Compound & Case & Functional & Remark & d_min(Si_ads···O_surf), nonbonded [Å] \\
\hline
SiH3(NMe2) adsorbed on α-cristobalite SiO2(101) with 4.9 OCH3 per nm² & coverage 0.61 per nm², intact & r2SCAN+rVV10 & at best metastable, as a reacted form is lower in r2SCAN+rVV10 & 3.05 \\